## an isolated pair of neutral Sn and Ta atoms, lowest electronic state found, head-on collision, by centre-of-mass energy
scalar-relativistic r²SCAN results
remark: not checked against measurements; lacks spin-orbit coupling, which matters here
distance of closest approach (at 1 eV): 2.041 Å
distance of closest approach (at 3 eV): 1.947 Å
distance of closest approach (at 10 eV): 1.762 Å
distance of closest approach (at 30 eV): 1.525 Å
distance of closest approach (at 100 eV): 1.239 Å

## an isolated pair of neutral Rh and Pb atoms, lowest electronic state found, head-on collision, by centre-of-mass energy
scalar-relativistic PBE0 results
remark: not checked against measurements; lacks spin-orbit coupling, which matters here
distance of closest approach (at 1 eV): 1.976 Å
distance of closest approach (at 3 eV): 1.895 Å
distance of closest approach (at 10 eV): 1.734 Å
distance of closest approach (at 30 eV): 1.529 Å
distance of closest approach (at 100 eV): 1.261 Å
distance of closest approach (at 300 eV): 1.005 Å

## isolated neutral H–Cu atom pair, lowest electronic state found, head-on collision, by centre-of-mass energy
scalar-relativistic PBE0 results
remark: not checked against measurements
distance of closest approach (at 1000 eV): 0.1584 Å
distance of closest approach (at 3000 eV): 0.0796 Å

## isolated neutral Si–Os atom pair, lowest electronic state found, head-on collision, by centre-of-mass energy
scalar-relativistic Hartree-Fock results
remark: not checked against measurements; lacks spin-orbit coupling, which matters here
distance of closest approach (at 1 eV): 1.823 Å
distance of closest approach (at 3 eV): 1.721 Å
distance of closest approach (at 10 eV): 1.534 Å
distance of closest approach (at 30 eV): 1.311 Å
distance of closest approach (at 100 eV): 1.041 Å
distance of closest approach (at 300 eV): 0.804 Å

## an isolated pair of neutral P and Cr atoms, lowest electronic state found, head-on collision, by centre-of-mass energy
scalar-relativistic ωB97M-V results
remark: not checked against measurements
distance of closest approach (at 1 eV): 1.661 Å
distance of closest approach (at 3 eV): 1.567 Å
distance of closest approach (at 10 eV): 1.387 Å
distance of closest approach (at 30 eV): 1.162 Å
distance of closest approach (at 100 eV): 0.908 Å
distance of closest approach (at 300 eV): 0.687 Å

## isolated neutral Y–Cd atom pair, lowest electronic state found, head-on collision, by centre-of-mass energy
scalar-relativistic r²SCAN results
remark: not checked against measurements
distance of closest approach (at 1 eV): 2.370 Å
distance of closest approach (at 3 eV): 2.127 Å
distance of closest approach (at 10 eV): 1.803 Å
distance of closest approach (at 30 eV): 1.495 Å
distance of closest approach (at 100 eV): 1.179 Å
distance of closest approach (at 300 eV): 0.927 Å

## isolated neutral Te–Tl atom pair, lowest electronic state found, head-on collision, by centre-of-mass energy
scalar-relativistic MP2 results
remark: not checked against measurements; lacks spin-orbit coupling, which matters here
distance of closest approach (at 1 eV): 2.070 Å
distance of closest approach (at 3 eV): 1.978 Å
distance of closest approach (at 10 eV): 1.796 Å
distance of closest approach (at 30 eV): 1.568 Å
distance of closest approach (at 100 eV): 1.291 Å

## isolated neutral Na–Co atom pair, lowest electronic state found, head-on collision, by centre-of-mass energy
scalar-relativistic Hartree-Fock results
remark: not checked against measurements
distance of closest approach (at 3000 eV): 0.2739 Å